Computed values

compound  space group  system  functional  result
scheelite-type CaMoO4  I41/a  +4.5% shear strain between [110] and [001]  PBEsol  me* 2.70 m_e
TaTi3Si4C8  R3m  at 6 GPa  r²SCAN  calculated E_gap 0.0 eV